Computed values

## K4ZnP2 (R-3m)
GGA-PBEsol results
formation energy from the elements: -0.38 eV atom⁻¹

## Li3As (P63/mmc, No. 194), neutral As vacancy, cell size N_atoms = 24
HSE06 results
computed largest Eg near the Fermi energy: 0.765 eV
computed E_gap (HOMO-LUMO): 0.000 eV

## B2 ZnZr, neutral Zr vacancy, cell size N_atoms = 32
GGA-PBEsol results
average DOS within approximately ±0.4 eV of the Fermi level: 0.635 states/eV per atom

## Sc2Ru12P7 (P-6, No. 174), S substitutional on P (7-fold site), substituted fraction x = 1/14
BLYP results
remark: doubtful: it includes the strain energy of another functional's geometry
substitution energy: 0.80 eV

## Y3IrAu2In3(10-10) (P-62m, No. 189), 13.2 Å slab
r²SCAN results
average nearest-neighbor distance: 2.847 Å
z_max − z_min of the slab's atomic positions: 11.50 Å
closest atom–atom distance: 2.732 Å

## wolframite-type ScTaO4 (P2/c)
MS2 results
remark: doubtful: it includes the strain energy of another functional's geometry
formation energy from the elements: -3.35 eV atom⁻¹

## Ba2Cd(110) (I4/mmm, No. 139), 14.8 Å slab
r²SCAN results
average DOS within approximately ±0.2 eV of the Fermi level: 1.098 states/eV per atom

## La2Mn3RhP4 (P-4m2, No. 115), neutral Rh-on-Mn antisite (site 3 of 3), cell size N_atoms = 30
GGA-PBEsol results
average DOS within approximately ±0.4 eV of the Fermi level: 0.723 states/eV per atom
degree of spin polarisation around EF: -5.07 %
total spin magnetic moment of the cell: 1.666 μB
maximum local spin moment: 0.445 μB

## alpha-Ta2C (P-3m1), Ge substituting for Ta, 1 in 18
r²SCAN results
average DOS within approximately ±0.4 eV of the Fermi level: 0.245 states/eV per atom

## Rb2NaTlF6 (Fm-3m), Sn substituting for Tl, 1 in 4
GGA-PBEsol results
remark: doubtful
total spin magnetic moment of the cell: 0.381 μB
maximum local spin moment: 0.028 μB

## MgYRh (Pnma, No. 62), Al substitutional on Mg, substituted fraction x = 1/8
GGA-PBEsol results
substitution energy: -0.80 eV

## Ta6CoC3S6 (C2/m, No. 12), neutral S vacancy (site 2 of 2), 32-site supercell, all Δμ = 0 relative to the elemental phases
GGA-PBEsol results
energy of formation: 2.51 eV

## Ga6AlN7 (Cm, No. 8), neutral N vacancy (site 3 of 7), cell size N_atoms = 28
r²SCAN results
average outward breathing displacement of the defect's nearest neighbours: -0.047 Å
largest host-atom relaxation distance: 0.072 Å

## Pt8PdAl2(100) (C2/m, No. 12), 13.3 Å slab
WC results
remark: doubtful: it includes the strain energy of another functional's geometry
surface energy: 2.11 J m⁻²

## B11 TiAu (P4/nmm, No. 129), Re substitutional on Ti, substituted fraction x = 1/16
HSE06 results
substitution energy: 1.42 eV

## Fe3Co2Ni (P4mm), (110) surface, 5.2 Å film
GGA-PBEsol results
average DOS within approximately ±0.2 eV of the Fermi level: 1.139 states/eV per atom
degree of spin polarisation around EF: -67.51 %
maximum local spin moment: 2.931 μB

## ordered Ba0.5Ca0.5O(010) (Pnma, No. 62), 5.5 Å slab
r²SCAN results
computed direct gap Eg,dir: 1.811 eV

## Ti3InN (R-3m, No. 166), Se substitutional on N, substituted fraction x = 1/7
LDA results
remark: doubtful
total spin magnetic moment of the cell: 0.001 μB
maximum local spin moment: 0.000 μB

## In2Bi2Se5 (P-3m1, No. 164)
TM results
computed E_gap (HOMO-LUMO): 0.000 eV

## ScAsSe(001) (Pnma, No. 62), 13.6 Å slab
HSE06 results
computed direct gap Eg,dir: 1.125 eV

## RbAgO2 (Pmmm, No. 47), F substitutional on O, substituted fraction x = 1/16
TASK results
total spin magnetic moment of the cell: 0.996 μB
maximum local spin moment: 0.190 μB

## YTi2Rh2(100) (I4/mmm, No. 139), 8.4 Å slab
optB86b-vdW results
average DOS within approximately ±0.2 eV of the Fermi level: 1.362 states/eV per atom

## NbWMo2Se8 (Cm, No. 8), neutral interstitial H, 24-site supercell, all Δμ = 0 relative to the elemental phases
LDA results
remark: doubtful: it includes the strain energy of another functional's geometry
energy of formation: 0.14 eV

## Ca2RuH6(111) (Fm-3m, No. 225), 12.3 Å slab
GGA-PBEsol results
valence band maximum below the vacuum level: 4.02 eV

## Mg3WN3 (Cmcm), (001) surface, 4.4 Å film
r²SCAN results
valence band maximum below the vacuum level: 2.93 eV

## FeB2, (10-10)-oriented slab, t ≈ 10 Å, outermost Fe atoms replaced with Co
PBEsol+DMFT results
largest long-lived d-shell local moment in the paramagnetic state: 0.419 μB
largest instantaneous d-shell magnetic moment: 1.699 μB
QP mass enhancement: 1.469

## scheelite LuVO4, Sr substitutional on vanadium, substituted fraction x = 1/8
GGA-PBEsol results
total spin magnetic moment of the cell: 3 μB
maximum local spin moment: 0.424 μB

## ordered Mg0.2Cd0.2Zn0.6Te, (010)-oriented slab, thickness t ≈ 9 Å (ordered-cell indices), Se substitution at the outermost Te sites
HSE06 results
valence band maximum below the vacuum level: 5.99 eV

## Ti2WMoSe8 (Imm2), Pb substituting for Ti, 1 in 4
MACE-MPA-0 (machine-learned potential) results
remark: doubtful: it includes the strain energy of another functional's geometry
substitution energy: 3.69 eV

## tetragonal Pt3Al (P4/mbm, No. 127)
WC results
average DOS within approximately ±0.4 eV of the Fermi level: 0.529 states/eV per atom

## Pt2Al3 (P-3m1), Sc substituting for Pt, 1 in 18
OFR2 results
remark: doubtful: it includes the strain energy of another functional's geometry
substitution energy: 3.73 eV

## Sc2Se3 (P21/m, No. 11)
HISS results
computed direct gap Eg,dir: 2.267 eV
experiment: Sc2Se3 (Fddd): band gap = 2.13 eV